DFT results

* Nb3Ir (Pm-3n): r2SCAN, quasi-harmonic to first order r²SCAN orientation-averaged coefficient of linear thermal expansion at 300 K 5.2 ppm/K, linear thermal expansivity α averaged from 300 K to 1000 K using the r2SCAN meta-GGA 5.4 ppm/K, r2SCAN Grüneisen parameter γ at 300 K 1.56, thermal pressure coefficient αK_T at 300 K calculated with r²SCAN 3.63 MPa/K
* ScHf5(20-21) (P-62m): DFT-r2SCAN work function 3.4 eV
* PrY3S6 (P2_1/m): r2SCAN+rVV10 ρ 4.21 g/cm³, energy above the lowest-energy combination of other phases -10 meV per atom
* RaY2F8 (C2/m), (100) surface: DFT-r2SCAN surface formation energy 0.5 J m⁻²
* Cu2CdSiTe2Se2 (Fmm2): DFT-r2SCAN bulk elastic modulus 59 GPa
* LaBO3 (Pnma): DFT-r2SCAN bulk elastic modulus 113 GPa
* TiMoN2 (P63/mmc): DFT-HSE06 magnetic moment per atom 0.1 μB/atom
* Fe3CoB4(012) (Pm): DFT-r2SCAN surface formation energy 2.1 J m⁻²
* PrCr2Si2C (P4/mmm): DFT-r2SCAN (remark: 4f moments left out) largest atom-resolved magnetic moment 1.50 Bohr magnetons, magnetisation μ0M 0.00 T, magnitude of the spin polarization at the Fermi level 0.00 %, energy of the lowest non-ferromagnetic order relative to the ferromagnetic state -13 meV per magnetic atom
* CuCd2GaTe4 (I-4): r2SCAN+rVV10 ρ 5.90 g/cm³, energy above the lowest-energy combination of other phases 12 meV per atom, cohesive energy per atom 2.87 eV per atom
* La6ZrO12(0001) (R-3): DFT-r2SCAN surface formation energy 0.7 J m⁻²
* GaAlN2 (P3m1): at 0 K, r2SCAN largest component of the clamped Pockels tensor 1.37 pm/V, max. n³r^S/ε (ε parallel to the field) 1.52 pm/V, clamped n³r along the optimal direction 14.7 pm/V
* BiIn4Se3 (I4/mmm): r2SCAN+rVV10 E_f -0.4 eV per atom
* Ta2CrB2 (P4/mbm): Ziman's formula (on r2SCAN's electron-phonon coupling, with PBEsol's spin-orbit correction) r2SCAN phonon-limited temperature coefficient of resistivity α at 300 K with any correction for spin-orbit coupling 0.433 % per K
* Ag2AlBS4 (I-4): r2SCAN's bands fitted to HSE06's (with spin-orbit coupling) band gap used in the calculation (HSE06 with spin-orbit coupling) 3.20 eV
* SnS2 (Ibam): HSE06+D3 magnetic moment per atom 0.0 μB/atom
* MgV2O4 (I41/a), temperature: 300: r2SCAN+U four-phonon contribution to the total scattering rate of heat-carrying phonons at 300 K (BTE, r2SCAN+U) 3.0 %, phonon mean free path at 50% cumulative lattice thermal conductivity at 300 K (BTE, r2SCAN+U) 134.9 nm
* Pd3Ge4 (R-3m), (10-14) surface: DFT-PBEsol work function 4.6 eV
* TiGaAl2 (I4/mmm): DFT-r2SCAN magnetic moment per atom 0.0 μB/atom
* GdCuO2 (R-3m): DFT-HSE06 theoretical VBM–CBM gap 3.9 eV
* TlCuTiS3 (Cmc2_1): r2SCAN+rVV10 ρ 5.71 g/cm³, energy above the lowest-energy combination of other phases -3 meV per atom, cohesive energy per atom 4.44 eV per atom
* Ca5CrN5 (C2/m), temperature: 300, mass of: Ca, mass: 87.6: Boltzmann equation in r2SCAN+rVV10, with Ca's mass set to 87.6 directionally averaged κL at 300 K from the r2SCAN phonon BTE with one element's mass altered 3.48 W/(m·K), maximum directional κL at 300 K from the r2SCAN phonon Boltzmann transport equation with one element's mass modified 4.13 W/(m·K), κ_lat along the lowest-conductivity axis (T = 300 K, BTE, r²SCAN, mass of one atomic species changed) 2.41 W/(m·K), ratio of κph along the most conductive direction to that along the least conductive at 300 K with one element assigned a different mass (Boltzmann transport, r²SCAN meta-GGA) 1.71, isotopically pure average lattice thermal conductivity at 300 K (r2SCAN, BTE, one element's mass changed) 3.50 W/(m·K), mean phonon Γ/ω at 300 K (r2SCAN BTE, atomic mass of one species altered) 2.48 %
* Na2Er2B2TeO10 (P2_1/c): DFT-r2SCAN bulk elastic modulus 113 GPa
* Ag2HgSnTeS3 (Cm): HSEsol average volume per atom 26 Å³ per atom